DFT (PBEsol) predicts that NbW3MoC5 [P3m1, no. 156] has a bulk modulus of 373 GPa.

MACE-MPA-0 (machine-learned potential) predicts that RbLaIn2Br6 [R3, no. 146] has a formation energy of -1.59 eV/atom.

DFT (PBEsol) gives TaMo3 [P2/m, no. 10] an electron-phonon coupling constant λ of 0.226 and an electrons' mean free path at 300 K of 21.08 nm.

hybrid DFT (HSE06) predicts that MgLa2SiO6 [I4/m, no. 87] (remark: doubtful: it includes the strain energy of another functional's geometry) has a formation energy of -3.33 eV/atom.

When unstrained ScCo3B2 (P6/mmm) is measured, c = 2.977 Å (298 K). DFT (r2SCAN) predicts that ScCo3B2 [P6/mmm, no. 191] (+2% [11-20] uniaxial strain) has a lattice constant c of 2.881 Å, a density of 6.662 g/cm³, a mean distance to the nearest neighbour of 2.155 Å, a shortest distance from Co to its first shell of neighbours of 2.020 Å, a longest distance from Co to its first shell of neighbours of 2.028 Å and a mean transverse strain of -0.551 %.

optB88-vdW predicts that Au2Cu [I4/mmm, no. 139] (remark: doubtful: it relaxed to a cell whose proportions differ from the given one's by over 8%) has a volume of 16.3 Å³/atom.

MACE-MPA-0 (machine-learned potential) predicts that ScZn3GaO6 [R3m] (remark: without LO-TO splitting) has a highest zone-center phonon frequency of 598 cm-1.

MACE-MPA-0 (machine-learned potential) gives Ta3WCo2 [Fmm2] (-0.75% biaxial strain in the (001) plane) (remark: without LO-TO splitting) a highest zone-center phonon frequency of 236 cm-1.

RS-DDH gives RuAsTe [P21/c] (+1.8% shear strain between [100] and [010]) a computed band gap of 1.32 eV.

LAK gives ScPtP [F-43m] (remark: doubtful: the gap is so narrow that the bands may be inverted) a hole mass (harmonic mean over directions) of 0.093 m_e.

DFT (PBEsol) predicts that AlP [P42/mnm, no. 136] (+1.5% [001] uniaxial strain) has a volume of 21.5 Å³/atom.

TASK gives CaH4Se2Br2 [C2/m, no. 12] a hole mass (harmonic mean over directions) of 1.734 m_e.